Simulation summary

Compound, System, Theory, Remark, Result
baddeleyite-type HfO2, "yttrium–tungsten defect pair (Y_Hf–W_Hf), charge -1, spin 1, about C1 symmetry, nucleus: O with 1 W at 1.99 Å, 1 Hf at 2.03 Å and 1 Y at 2.29 Å, 1.99 Å from the atom with the most spin", r²SCAN on HSE06 geometries, in a test radical the isotropic part was over 25% off the all-electron value, isotropic ¹⁷O HFCC -3.39 MHz; anisotropic ¹⁷O hyperfine coupling constant b (A∥ = a + 2b) -2.44 MHz
sapphire (Al2O3), "chromium substituting for aluminum (Cr_Al), charge +2, spin 1/2, about C1 symmetry, nucleus: O with 3 Al at 1.88 to 2.02 Å and 1 Cr at 1.96 Å, 1.96 Å from the atom with the most spin", DD-PBE0 on HSE06 geometries, -, isotropic ¹⁷O HFCC -0.45 MHz; anisotropic ¹⁷O hyperfine coupling constant b (A∥ = a + 2b) -4.41 MHz; e²qQ/h for ¹⁷O 3.56 MHz; net unpaired spin inside the atomic Voronoi polyhedron 0.000 electrons